Cu5Ag (R32, rhombohedral) by r2SCAN → mean atomic volume 12.5 Å³ per atom